| Compound | Space group | System | Functional | Remark | Result |
|---|---|---|---|---|---|
| Au$_8$Pd$_3$ | C2/m | (100) surface, 8.6 Å film | PET-MAD-S 1.6 (machine-learned potential) | - | surface energy per unit area 1.32 J m-2 |
| Al$_3$Rh$_2$Ti | P4/mmm | - | PET-OMAD-S (machine-learned potential) | - | elastic stiffness coefficient c$_{44}$ 108.5 GPa; ν$_{VRH}$ 0.262; longitudinal wave speed c$_L$ in a polycrystal 6.357 km s⁻¹; v$_t$ (polycrystal) 3.612 km s⁻¹; Debye temperature from elastic constants 495.1 K |
| In$_5$MnCa | P4/mmm | neutral $\mathrm{v_{In}}$ defect (11-fold site), 28-atom cell | DFT (LDA) | - | density of states within about 0.4 eV of the Fermi energy 0.580 states/eV per atom; spin polarisation of the electronic states near the Fermi level 0.92 %; net spin magnetisation per cell 0.308 μ_B; maximum spin magnetic moment on a single atom 3.558 μ_B |
| Co$_7$Mo$_2$WNb$_3$ | R3m | $\mathrm{Ag_{Mo}}$ defect (8-fold site), 1 in 8 | DFT-PBEsol | doubtful: the average over energy may be far from the value at the Fermi level itself, and can even change the other way | density of states within about 0.4 eV of the Fermi energy 1.269 states/eV per atom |
| In$_3$Pt$_2$RhLa$_3$ | P$\bar{6}$2m | (10$\bar{1}$0) surface, 6.6 Å film | DFT (r2SCAN) | - | work function Φ 2.70 eV |
| MgTi2Pd4Zn | R-3m | neutral Mg vacancy, 32-atom cell | hybrid DFT (HSE06) | - | density of states within about 0.4 eV of the Fermi energy 0.629 states/eV per atom |
| 2H-CrS2 | P63/mmc | neutral S vacancy, 24-atom cell | r2SCAN+rVV10 | doubtful | average outward relaxation of the first-neighbor shell around the defect 0.139 angstrom; maximum host-atom displacement Δr$_{max}$ 0.241 angstrom |
| Zn$_6$Pd$_3$La$_2$ | P$\bar{6}$2m | (10$\bar{1}$0) surface, 6.6 Å film | HISS | - | calculated E$_g$ 0.00 eV |